Calculated properties

C40 niobium disilicide(0001) slab, 6.6 Å thick by RPBE -> work function Φ 3.96 eV; vs observed: NbSi2 (P6222): work function 4.19 eV (298 K)